Task: estimate the DFT-PBE result for zinc tetracyanonickelate (ZnNi(CN)$_{4}$) (#119).
Answer: enthalpy of formation 0.2 eV/atom

Q: What does DFT (r2SCAN) give for defect chalcopyrite ZnGa2Te4 (I-4)?
A: The ε$_{∞}$ is 9.09.

Q: What does DFT (r2SCAN) give for strontium azide (Sr(N$_{3}$)$_{2}$) (#68)?
A: The ε$_{∞}$ is 2.73, the min ω$_{opt}$(Γ) is 75 cm^-1 and the maximum zone-center phonon frequency with LO-TO splitting is 2273 cm^-1.

Task: estimate the DFT (r2SCAN) result for Tl2CaS2 (P-3m1).
Answer: net magnetization 0.0 μB/atom